Calculated properties

We ran PBEsol, harmonic on tetragonal Li2MgTiO4 [P4/nmm] and found that its softest optical mode frequency at q = 0 in GGA-PBEsol (negative if unstable) is -68 cm^-1, its highest Γ-point phonon frequency without LO-TO splitting (PBEsol) is 780 cm^-1, its PBEsol frequency of the softest cell-doubling mode (negative values denote imaginary modes) is -69 cm^-1, its most negative imaginary-mode wavenumber calculated with the PBEsol functional (0 if none) is -69 cm^-1 and its maximum phonon frequency (PBEsol) is 861 cm^-1.
We ran PBEsol, harmonic on hexagonal LiDyS2 [P6_3mc] and found that its softest optical mode frequency at q = 0 in GGA-PBEsol (negative if unstable) is 25 cm^-1, its highest Γ-point phonon frequency without LO-TO splitting (PBEsol) is 383 cm^-1, its PBEsol frequency of the softest cell-doubling mode (negative values denote imaginary modes) is 18 cm^-1, its most negative imaginary-mode wavenumber calculated with the PBEsol functional (0 if none) is 0 cm^-1, its maximum phonon frequency (PBEsol) is 383 cm^-1 and its average phonon frequency (PBEsol) is 194 cm^-1.